According to r2SCAN+rVV10, averaged at 300 K, InAlS3 (P61) has a mean hole mass of 2.71 mₑ. According to r2SCAN+rVV10, averaged at 300 K, ordered CdTe0.5Se0.5 (P-4m2, #115) has a mean hole mass of 0.60 mₑ. According to r2SCAN, without spin-orbit coupling, averaged at 300 K, over all directions, iridium antimonide (IrSb2) (P21/c, #14) has a mean hole mass of 0.31 mₑ. According to r2SCAN+rVV10, averaged at 300 K, Sr5Sb2O2 (Ima2, #46) has a mean hole mass of 0.52 mₑ. At the r2SCAN, averaged at 300 K, over all directions level, bismuth magnesium oxide (Bi2MgO5) (Pbca, #61) shows a mean hole mass of 6.90 mₑ. At the a calculation of effective masses (r2SCAN on HSE06's structure, without spin-orbit coupling) level, chalcopyrite BeSiAs2 shows a mean hole mass of 0.36 mₑ, a hole mass in the lightest direction of 0.35 mₑ, a hole mass in the heaviest direction of 0.36 mₑ, a density-of-states mass of the holes of 1.11 mₑ, a holes' distance to the next band at their edge of 0.01 eV and a holes' least distance to the next band, among the states near their edge of 0.00 eV. At the r2SCAN+rVV10, averaged at 300 K level, indium aluminum selenide (InAlSe3) (P61, #169) shows a mean hole mass of 1.66 mₑ. According to r2SCAN+rVV10, averaged at 300 K, ScInF6 (R-3) has a mean hole mass of 9.88 mₑ. According to a calculation of effective masses (r2SCAN on HSE06's structure, without spin-orbit coupling), strontium scandium oxide (Sr3Sc4O9) (R3, #146) has a mean hole mass of 6.50 mₑ, a hole mass in the lightest direction of 5.19 mₑ, a hole mass in the heaviest direction of 13.11 mₑ, a density-of-states mass of the holes of 6.73 mₑ, a holes' distance to the next band at their edge of 0.18 eV and a holes' least distance to the next band, among the states near their edge of 0.02 eV. At the r2SCAN, without spin-orbit coupling, averaged at 300 K, over all directions level, Cd2Si2AsP3 (C2) shows a mean hole mass of 0.39 mₑ. According to r2SCAN, averaged at 300 K, over all directions, ordered Ga0.5Al0.5Sb (R3m, #160) has a mean hole mass of 0.33 mₑ. At the r2SCAN, averaged at 300 K, over all directions level, AgGaTe2 (I-42d) shows a mean hole mass of 0.41 mₑ.